First-principles data

According to r2SCAN+rVV10, TlPbSCl (Cmcm) (remark: without LO-TO splitting) has a highest-frequency Γ mode without LO–TO splitting of 210 cm^-1.